SrAu4In2Al in R-3m
functional: r2SCAN meta-GGA
Fermi-level DOS projected onto Sr 4d orbitals (per eV per Sr atom): 0.41
Fermi-level DOS projected onto Au 5d orbitals (per eV per Au atom): 0.067
Fermi-level DOS projected onto In 5s orbitals (per eV per In atom): 0.095
Fermi-level DOS projected onto In 5p orbitals (per eV per In atom): 0.34
Fermi-level DOS projected onto Al 3p orbitals (per eV per Al atom): 0.30

orthorhombic Mg<sub>3</sub>Zn<sub>6</sub>Ga<sub>5</sub> in Pmmn, no. 59
functional: r2SCAN meta-GGA
Fermi-level DOS projected onto Zn 3d orbitals (per eV per Zn atom): 0.009
Fermi-level DOS projected onto Ga 4s orbitals (per eV per Ga atom): 0.050
Fermi-level DOS projected onto Ga 4p orbitals (per eV per Ga atom): 0.28

orthorhombic AuP<sub>2</sub> in Cmmm, no. 65
functional: r2SCAN meta-GGA
Fermi-level DOS projected onto Au 5d orbitals (per eV per Au atom): 0.22
Fermi-level DOS projected onto P 3p orbitals (per eV per P atom): 0.31

trigonal Mn<sub>2</sub>CrO<sub>6</sub> in P-31m, no. 162
functional: r2SCAN+U
Fermi-level DOS projected onto Mn 3d orbitals (per eV per Mn atom): 0.068
Fermi-level DOS projected onto Cr 3d orbitals (per eV per Cr atom): 0.57
Fermi-level DOS projected onto O 2p orbitals (per eV per O atom): 0.25

rhombohedral Sc<sub>4</sub>Pd<sub>2</sub>AuIn in R-3m, no. 166
functional: r2SCAN meta-GGA
Fermi-level DOS projected onto Sc 3d orbitals (per eV per Sc atom): 0.79
Fermi-level DOS projected onto Pd 4d orbitals (per eV per Pd atom): 0.22
Fermi-level DOS projected onto Au 5d orbitals (per eV per Au atom): 0.064
Fermi-level DOS projected onto In 5s orbitals (per eV per In atom): 0.040
Fermi-level DOS projected onto In 5p orbitals (per eV per In atom): 0.31

tetragonal CrPd<sub>12</sub>Cu<sub>3</sub> in P4/mmm, no. 123
functional: r2SCAN meta-GGA
Fermi-level DOS projected onto Cr 3d orbitals (per eV per Cr atom): 1.45
Fermi-level DOS projected onto Pd 4d orbitals (per eV per Pd atom): 1.26
Fermi-level DOS projected onto Cu 3d orbitals (per eV per Cu atom): 0.17

CaMgPt4 in F-43m
functional: r2SCAN meta-GGA
Fermi-level DOS projected onto Ca 3d orbitals (per eV per Ca atom): 0.76
Fermi-level DOS projected onto Pt 5d orbitals (per eV per Pt atom): 0.85

trigonal SrCaZn<sub>2</sub>Ge<sub>2</sub> in P-3m1, no. 164
functional: r2SCAN meta-GGA
Fermi-level DOS projected onto Sr 4d orbitals (per eV per Sr atom): 0.24
Fermi-level DOS projected onto Ca 3d orbitals (per eV per Ca atom): 0.13
Fermi-level DOS projected onto Zn 3d orbitals (per eV per Zn atom): 0.002
Fermi-level DOS projected onto Ge 4s orbitals (per eV per Ge atom): 0.001
Fermi-level DOS projected onto Ge 4p orbitals (per eV per Ge atom): 0.056

orthorhombic BaMg<sub>5</sub>Si<sub>3</sub> in Cmcm, no. 63
functional: r2SCAN meta-GGA
Fermi-level DOS projected onto Ba 5d orbitals (per eV per Ba atom): 0.027
Fermi-level DOS projected onto Si 3p orbitals (per eV per Si atom): 0.041

tetragonal Zr<sub>5</sub>MoZn<sub>4</sub> in P4/mmm, no. 123
functional: r2SCAN meta-GGA
Fermi-level DOS projected onto Zr 4d orbitals (per eV per Zr atom): 0.62
Fermi-level DOS projected onto Mo 4d orbitals (per eV per Mo atom): 0.93
Fermi-level DOS projected onto Zn 3d orbitals (per eV per Zn atom): 0.011

tetragonal MgTi<sub>2</sub>Ta in P4/mmm, no. 123
functional: r2SCAN meta-GGA
Fermi-level DOS projected onto Ti 3d orbitals (per eV per Ti atom): 1.18
Fermi-level DOS projected onto Ta 5d orbitals (per eV per Ta atom): 0.81

orthorhombic Ba<sub>3</sub>BiAs in Cmmm, no. 65
functional: r2SCAN+rVV10
Fermi-level DOS projected onto Ba 5d orbitals (per eV per Ba atom): 0.008
Fermi-level DOS projected onto Bi 6s orbitals (per eV per Bi atom): 0.003
Fermi-level DOS projected onto Bi 6p orbitals (per eV per Bi atom): 0.023
Fermi-level DOS projected onto As 4s orbitals (per eV per As atom): 0.00
Fermi-level DOS projected onto As 4p orbitals (per eV per As atom): 0.008

hexagonal Y<sub>2</sub>NiSi<sub>3</sub> in P6/mmm, no. 191
functional: r2SCAN meta-GGA
Fermi-level DOS projected onto Y 4d orbitals (per eV per Y atom): 0.61
Fermi-level DOS projected onto Ni 3d orbitals (per eV per Ni atom): 0.37
Fermi-level DOS projected onto Si 3p orbitals (per eV per Si atom): 0.13

PrAu2In4 in Pnma
functional: r2SCAN meta-GGA
Fermi-level DOS projected onto Pr 5d orbitals (per eV per Pr atom): 0.59
Fermi-level DOS projected onto Au 5d orbitals (per eV per Au atom): 0.059
Fermi-level DOS projected onto In 5s orbitals (per eV per In atom): 0.063
Fermi-level DOS projected onto In 5p orbitals (per eV per In atom): 0.21

orthorhombic MgPd<sub>4</sub>Te in Amm2, no. 38
functional: r2SCAN meta-GGA
Fermi-level DOS projected onto Pd 4d orbitals (per eV per Pd atom): 0.26
Fermi-level DOS projected onto Te 5s orbitals (per eV per Te atom): 0.092
Fermi-level DOS projected onto Te 5p orbitals (per eV per Te atom): 0.45

Ti2Se3 in P21/m
functional: r2SCAN meta-GGA
Fermi-level DOS projected onto Ti 3d orbitals (per eV per Ti atom): 0.85
Fermi-level DOS projected onto Se 4p orbitals (per eV per Se atom): 0.075

tetragonal Zr<sub>5</sub>VAu<sub>2</sub> in P-4m2, no. 115
functional: r2SCAN meta-GGA
Fermi-level DOS projected onto Zr 4d orbitals (per eV per Zr atom): 0.61
Fermi-level DOS projected onto V 3d orbitals (per eV per V atom): 0.73
Fermi-level DOS projected onto Au 5d orbitals (per eV per Au atom): 0.087

tetragonal Sr<sub>2</sub>Rh<sub>3</sub>ZnSn<sub>4</sub> in P-4m2, no. 115
functional: r2SCAN meta-GGA
Fermi-level DOS projected onto Sr 4d orbitals (per eV per Sr atom): 0.55
Fermi-level DOS projected onto Rh 4d orbitals (per eV per Rh atom): 0.74
Fermi-level DOS projected onto Zn 3d orbitals (per eV per Zn atom): 0.014
Fermi-level DOS projected onto Sn 5s orbitals (per eV per Sn atom): 0.050
Fermi-level DOS projected onto Sn 5p orbitals (per eV per Sn atom): 0.56

Zr2Al in I4/mcm
functional: r2SCAN meta-GGA
Fermi-level DOS projected onto Zr 4d orbitals (per eV per Zr atom): 1.02
Fermi-level DOS projected onto Al 3p orbitals (per eV per Al atom): 0.46

tetragonal CaAgZnGe<sub>2</sub> in I-4m2, no. 119
functional: r2SCAN meta-GGA
Fermi-level DOS projected onto Ca 3d orbitals (per eV per Ca atom): 0.15
Fermi-level DOS projected onto Ag 4d orbitals (per eV per Ag atom): 0.059
Fermi-level DOS projected onto Zn 3d orbitals (per eV per Zn atom): 0.008
Fermi-level DOS projected onto Ge 4s orbitals (per eV per Ge atom): 0.024
Fermi-level DOS projected onto Ge 4p orbitals (per eV per Ge atom): 0.28

hexagonal Ba<sub>4</sub>RhAuZn<sub>2</sub> in P-6m2, no. 187
functional: r2SCAN+rVV10
Fermi-level DOS projected onto Ba 5d orbitals (per eV per Ba atom): 0.68
Fermi-level DOS projected onto Rh 4d orbitals (per eV per Rh atom): 0.38
Fermi-level DOS projected onto Au 5d orbitals (per eV per Au atom): 0.035
Fermi-level DOS projected onto Zn 3d orbitals (per eV per Zn atom): 0.005

orthorhombic La<sub>3</sub>Ir<sub>4</sub>P<sub>4</sub> in Immm, no. 71
functional: r2SCAN meta-GGA
Fermi-level DOS projected onto La 5d orbitals (per eV per La atom): 0.44
Fermi-level DOS projected onto La 4f orbitals (per eV per La atom): 0.062
Fermi-level DOS projected onto Ir 5d orbitals (per eV per Ir atom): 0.28
Fermi-level DOS projected onto P 3p orbitals (per eV per P atom): 0.16

Y3MgAl8 in R3m
functional: r2SCAN meta-GGA
Fermi-level DOS projected onto Y 4d orbitals (per eV per Y atom): 1.11
Fermi-level DOS projected onto Al 3p orbitals (per eV per Al atom): 0.35

monoclinic Sr<sub>2</sub>CaLaTe<sub>4</sub> in P2/m, no. 10
functional: r2SCAN+rVV10
Fermi-level DOS projected onto Sr 4d orbitals (per eV per Sr atom): 0.33
Fermi-level DOS projected onto Ca 3d orbitals (per eV per Ca atom): 0.23
Fermi-level DOS projected onto La 5d orbitals (per eV per La atom): 1.10
Fermi-level DOS projected onto La 4f orbitals (per eV per La atom): 0.14
Fermi-level DOS projected onto Te 5s orbitals (per eV per Te atom): 0.002
Fermi-level DOS projected onto Te 5p orbitals (per eV per Te atom): 0.037

tetragonal Ca<sub>2</sub>Rh<sub>5</sub>AlB<sub>2</sub> in P4/mbm, no. 127
functional: r2SCAN meta-GGA
Fermi-level DOS projected onto Ca 3d orbitals (per eV per Ca atom): 0.13
Fermi-level DOS projected onto Rh 4d orbitals (per eV per Rh atom): 0.32
Fermi-level DOS projected onto Al 3p orbitals (per eV per Al atom): 0.27
Fermi-level DOS projected onto B 2p orbitals (per eV per B atom): 0.20

LaCu3O4 in Pm-3n
functional: r2SCAN+U
Fermi-level DOS projected onto La 5d orbitals (per eV per La atom): 0.010
Fermi-level DOS projected onto La 4f orbitals (per eV per La atom): 0.012
Fermi-level DOS projected onto Cu 3d orbitals (per eV per Cu atom): 0.37
Fermi-level DOS projected onto O 2p orbitals (per eV per O atom): 0.13

orthorhombic Mg<sub>5</sub>Sb<sub>4</sub> in Cmce, no. 64
functional: r2SCAN meta-GGA
Fermi-level DOS projected onto Sb 5s orbitals (per eV per Sb atom): 0.019
Fermi-level DOS projected onto Sb 5p orbitals (per eV per Sb atom): 0.31

tetragonal Au<sub>7</sub>GaSn<sub>2</sub>Sb<sub>2</sub> in I4/mmm, no. 139
functional: r2SCAN meta-GGA
Fermi-level DOS projected onto Sb 5p orbitals (per eV per Sb atom): 0.65

orthorhombic Pt<sub>5</sub>Al<sub>2</sub>Si in Pbam, no. 55
functional: r2SCAN meta-GGA
Fermi-level DOS projected onto Pt 5d orbitals (per eV per Pt atom): 0.32
Fermi-level DOS projected onto Al 3p orbitals (per eV per Al atom): 0.30
Fermi-level DOS projected onto Si 3p orbitals (per eV per Si atom): 0.18

InGa5Sn in P4/mmm
functional: r2SCAN meta-GGA
Fermi-level DOS projected onto In 5s orbitals (per eV per In atom): 0.14
Fermi-level DOS projected onto In 5p orbitals (per eV per In atom): 0.17
Fermi-level DOS projected onto Ga 4s orbitals (per eV per Ga atom): 0.11
Fermi-level DOS projected onto Ga 4p orbitals (per eV per Ga atom): 0.28
Fermi-level DOS projected onto Sn 5s orbitals (per eV per Sn atom): 0.067
Fermi-level DOS projected onto Sn 5p orbitals (per eV per Sn atom): 0.47

orthorhombic BaCaGa<sub>4</sub> in Imm2, no. 44
functional: r2SCAN meta-GGA
Fermi-level DOS projected onto Ba 5d orbitals (per eV per Ba atom): 0.13
Fermi-level DOS projected onto Ca 3d orbitals (per eV per Ca atom): 0.11
Fermi-level DOS projected onto Ga 4s orbitals (per eV per Ga atom): 0.030
Fermi-level DOS projected onto Ga 4p orbitals (per eV per Ga atom): 0.13

orthorhombic YNiHf<sub>2</sub>N<sub>4</sub> in Cmcm, no. 63
functional: r2SCAN meta-GGA
Fermi-level DOS projected onto Y 4d orbitals (per eV per Y atom): 0.059
Fermi-level DOS projected onto Ni 3d orbitals (per eV per Ni atom): 0.85
Fermi-level DOS projected onto Hf 5d orbitals (per eV per Hf atom): 0.098
Fermi-level DOS projected onto N 2p orbitals (per eV per N atom): 0.14